Calculated properties

r2SCAN run on CoRh(001) surface (C2/m, monoclinic), 17.3 Å slab finished: density of states within about 0.2 eV of the Fermi level = 0.999 states/eV per atom, spin polarisation near the Fermi level = -46.77 %, largest spin moment on one atom = 2.162 μB
HSE06 run on NiCoFeMn(100) surface (I4̄m2, tetragonal), 6.9 Å slab finished: density of states within about 0.2 eV of the Fermi level = 0.259 states/eV per atom, spin polarisation near the Fermi level = -21.14 %, largest spin moment on one atom = 4.149 μB
PBEsol run on Cu₂AuSiS₄ (I4̄2m, tetragonal) finished: density of states within about 0.2 eV of the Fermi level = 0.650 states/eV per atom, shear modulus (Hill average) = 27.52 GPa, Young's modulus (Hill average) = 75.16 GPa, elastic constant C11 = 117.4 GPa, elastic constant C12 = 90.39 GPa, elastic constant C13 = 78.79 GPa
r²SCAN+D3(BJ) run on 2H-tantalum disulphide (remark: doubtful: the average over energy may be far from the value at the Fermi level itself, and can even change the other way) finished: density of states within about 0.2 eV of the Fermi level = 0.757 states/eV per atom
HSE06 run on WTi2O6 (P-31m), (10-10) surface, 12.9 Å film finished: density of states within about 0.2 eV of the Fermi level = 0.102 states/eV per atom, spin polarisation near the Fermi level = 99.65 %, largest spin moment on one atom = 0.692 μB
r2SCAN run on Ga₃PtBa(100) surface (I4mm, tetragonal), 13.4 Å slab finished: density of states within about 0.2 eV of the Fermi level = 0.558 states/eV per atom
PBEsol run on LaPd2Ga (R-3m) finished: density of states within about 0.2 eV of the Fermi level = 0.512 states/eV per atom, mean Fermi velocity = 5.333 10⁵ m/s
r2SCAN run on GaInAs₂(112̄0) surface (R3̄m, rhombohedral), 9.6 Å slab finished: density of states within about 0.2 eV of the Fermi level = 0.170 states/eV per atom